First-principles data

PCl3 adsorbed on α-quartz SiO2(0001) with 9.7 geminal silanols per nm², coverage 0.70 per nm², intact
functional: r²SCAN+rVV10
min. nonbonded d(P···O), P in adsorbate, O in surface: 3.02 Å
largest Δd(P-Cl) on adsorption: 0.017 Å